Simulation summary

substitutional nitrogen impurity (N_O) in amorphous In-Ga-Zn-O of composition In:Ga:Zn = 3:1:1, O site, originally CN = 4 with r(O–Zn) = 2.00, 2.06 Å and r(O–In) = 2.12, 2.21 Å, E_C − E_F = 0, w.r.t. ½N₂ and ½O₂ | HISS (remark: a learned potential made the glass; not checked against measurements, and a related check on crystals missed; one site in one model) | formation energy at charge +1: 5.91 eV | formation energy at charge -1: 3.92 eV
perovskite CaTiO3 with 1 Zr for Ti in 8 formula units, stress-free, space group P1, pseudocubic axes a ≤ b ≤ c | DFT (LDA) (remark: not checked against measurements; includes local shifts around the defects) | mean Ti polar displacement along the a axis: 0.001 angstrom | avg. Ti polar shift ∥ b: 0.022 angstrom | avg. Ti polar shift ∥ c: 0.031 angstrom
fcc aluminum, V_Al-mediated Pt_Al diffusion, path: the lowest for long-range travel | DFT (PBEsol) (remark: it may have changed its form; this method missed its lab check) | activation energy for migration in the most favorable orientation, (111) biaxial strain of -2%: 1.077 eV
HCHO on clean Ru(0001), molecularly adsorbed at 0.99 per nm² | vdW-DF2 | shortest bond length between an C atom of the adsorbate and an Ru atom of the surface: 2.19 angstrom
monomeric trimethylaluminum on bare Nb(110), molecularly adsorbed at 0.81 per nm² | rev-vdW-DF2 (remark: at best metastable, as a reacted form is lower in r2SCAN+rVV10) | shortest bond length between an Al atom of the adsorbate and an Nb atom of the surface: 2.74 angstrom
RuSi deposition on (110)-oriented, Ru/Si-terminated CsCl-type RuSi by thermal ALD with RuF₅ dosed before SiH₃Cl, doses: 10 Pa for 2 s then 100 Pa for 10 s, with 5 s purges | a mean-field microkinetic model on rev-vdW-DF2 (worse than guessing on published processes) (remark: this model missed its lab check; some by-products' volatility is assumed; saturation is unsure, as dense layers rebuild the surface; by-products leave only because the model's crowding weakens their binding; self-limited growth, off the film's composition) | net areal density of Ru atoms added per cycle at 200 °C: 9.6 atoms/nm² | net areal density of Si atoms added per cycle at 200 °C: 0.00 atoms/nm²
amorphous InGaZnO4, O atom (bonded to 1 In, 1 Ga and 1 Zn; 3.03 Å from the defect) at an O vacancy holding one H (charge +1; as H on metal; the missing O was bonded to 1 In and 3 Zn; nearest metals Zn at 1.9 Å, Zn at 2.0 Å, In at 2.0 Å, Zn at 2.8 Å and Zn at 3.3 Å) | LAK on r²SCAN geometries (remark: such values missed their lab check; a learned potential made the glass; includes a lasting rearrangement of the glass) | NQCC C_Q for ¹⁷O: 3.87 MHz
alpha-AlF₃ (011̄2) slab with one surplus AlF₃ formula unit on the surface, reaction Al(NMe2)2* + F* + Ga(NMe2)3(g) → Al(NMe2)3* + GaF(NMe2)2(g) at the added Al atom (originally bonded to 5 F), lateral cell area of 1.92 nm² | r²SCAN+rVV10 (remark: not checked against measurements) | reaction energy of the ligand's uptake: 0.59 eV